With PBEsol (partly with r²SCAN force constants) + T-matrix and Boltzmann transport, we obtain for the Asᵢ defect in carbon [Fd3̄m] (1 × 10^20 defects per cm^3, each with charge +1 and 2 unpaired electrons, no phonon scattering by free carriers) (remark: the same calculation in r2SCAN missed its lab check on dopants that give free carriers; leaves out scattering by the defect's spin or reorientation; from a small supercell, whose images affect the defect strongly) a lattice thermal conductivity at 300 K (with only the defect's force-constant change, as if it had no mass) of 542 W/(m K).